Calculated properties

When orthorhombic Ag<sub>2</sub>CaSiS<sub>4</sub> [I222] is calculated with PET-MAD-S 1.6+D3(BJ) (machine-learned potential), the volume per atom is 20.7 Å³ per atom.
When rhombohedral CdZnSeTe [R3m] is calculated with PET-MAD-S 1.6 (machine-learned potential), the maximum zone-centre phonon frequency ω<sub>max</sub> of the modelled cell is 186.3 cm-1.
We ran r2SCAN on rhombohedral LaGaO3 [R-3c] (at 10 GPa) and found that its lowest Γ-point phonon frequency excluding acoustic modes (imaginary reported as negative) is 37.36 cm-1, its average κ<sub>L</sub> at 300 K is 4.470 W m⁻¹ K⁻¹, its κ<sub>L</sub> perpendicular to c at 300 K is 3.999 W m⁻¹ K⁻¹, its κ<sub>L</sub>,c(300 K) is 5.411 W m⁻¹ K⁻¹ and its Tr(κ<sub>L</sub>)/3 at 300 K with zero isotopic mass variance is 4.484 W m⁻¹ K⁻¹.
When TiTa2CN2 [P3m1] (on the lattice of TiW2CN2) is calculated with PBEsol, the near-Fermi-level density of states (DOS, window half-width ≈ 0.2 eV) is 0.530 states/eV per atom, the spin polarization near E<sub>F</sub> is 2.34 % and the highest spin moment of any atom is 0.277 μB.
When NaCaLaCl6 [P3] is calculated with HISS, the C<sub>33</sub> is 61.99 GPa, the C<sub>44</sub> is 24.30 GPa, the Poisson's ratio ν<sub>H</sub> in the Hill approximation is 0.302, the longitudinal wave velocity of the polycrystalline aggregate is 4.568 km/s, the speed of sound (shear waves, polycrystal) is 2.434 km/s and the θ<sub>D</sub> from elastic constants is 282.1 K.
When In2Ga3P2As3 [R3m] is calculated with r2SCAN, the harmonic average of the effective mass of holes over crystal directions is 0.154 m_e.
When trigonal Pb<sub>2</sub>PtNi [P-3m1] is calculated with HSEsol, the lowest Γ-point phonon frequency excluding acoustic modes (imaginary reported as negative) is 101.4 cm-1.
We ran r2SCAN on HfLu2Au [P4/mmm] (remark: without LO-TO splitting) and found that its ω<sub>max</sub>(Γ) is 110 cm-1.